At the EAM (force field) level, Mg₂Ni (space group C2/m) (pressure: 20 GPa) shows an enthalpy difference with respect to the P6222 structure of 575.9 meV/atom. According to PBEsol, α-quartz silica (pressure: 5 GPa) (remark: doubtful: it includes the strain energy of another functional's geometry) has an enthalpy difference with respect to the P6222 structure of -52.63 meV/atom. According to PET-OMAD-S+D3(BJ) (machine-learned potential), CO2 (space group P42/mnm) (at 9 GPa) has an enthalpy difference with respect to the P6222 structure of 717.3 meV/atom. At the LAK level, tin dioxide (SnO₂) (space group P4₁2₁2) (pressure: 6 GPa) (remark: doubtful: it includes the strain energy of another functional's geometry) shows an enthalpy difference with respect to the P6222 structure of -857.1 meV/atom.